First-principles data

DFT-PBEsol run on tetragonal MgTiZr2C [P4/mmm, tetragonal] finished: density of states within about 0.2 eV of the Fermi level = 0.631 states/eV per atom, shear modulus (Hill average) = 88.19 GPa, Young's modulus (Hill average) = 215.9 GPa, elastic constant C11 = 290.6 GPa, elastic constant C12 = 46.56 GPa, elastic constant C13 = 62.35 GPa
hybrid DFT (HSE06) run on VTe2 [P-3m1], on the lattice of SnTe2 finished: density of states within about 0.2 eV of the Fermi level = 0.477 states/eV per atom, spin polarisation near the Fermi level = -12.32 %, largest spin moment on one atom = 2.253 μB
hybrid DFT (HSE06) run on NbSb4 [C2/c] finished: density of states within about 0.2 eV of the Fermi level = 0.378 states/eV per atom
r2SCAN+SOC run on NbSi4C5 [P3m1] finished: density of states within about 0.2 eV of the Fermi level = 0.282 states/eV per atom
HISS run on tetragonal SrAg2GaGe [I4mm, tetragonal] finished: density of states within about 0.2 eV of the Fermi level = 0.314 states/eV per atom
DFT-PBEsol run on rhombohedral HgGaSe2 [R-3m, rhombohedral] finished: density of states within about 0.2 eV of the Fermi level = 0.188 states/eV per atom, mean Fermi velocity = 11.63 10⁵ m/s
DFT (LDA) run on hexagonal ScCu2Sn3 [P6/mmm, hexagonal] finished: density of states within about 0.2 eV of the Fermi level = 0.663 states/eV per atom, elastic constant C11 = 80.12 GPa, elastic constant C12 = 91.16 GPa, elastic constant C13 = 57.56 GPa, elastic constant C33 = 163.8 GPa, elastic constant C44 = -13.67 GPa
N12 run on monoclinic ordered WSi0.5Ge0.5 [P2/m, monoclinic] finished: density of states within about 0.2 eV of the Fermi level = 0.695 states/eV per atom, mean Fermi velocity = 6.328 10⁵ m/s
DFT (r2SCAN) run on GeSi5C2 [Amm2], at 3 GPa finished: density of states within about 0.2 eV of the Fermi level = 0.072 states/eV per atom
HSE12s run on hexagonal TaRuGe [P-6m2, hexagonal] finished: density of states within about 0.2 eV of the Fermi level = 0.369 states/eV per atom, mean Fermi velocity = 7.646 10⁵ m/s
hybrid DFT (HSE06) run on trigonal WTaS3Se [P3m1, trigonal] finished: density of states within about 0.2 eV of the Fermi level = 0.363 states/eV per atom
WC run on rhombohedral MgRh5 [R32, rhombohedral], (0001)-plane biaxial strain: +1.2% finished: density of states within about 0.2 eV of the Fermi level = 1.465 states/eV per atom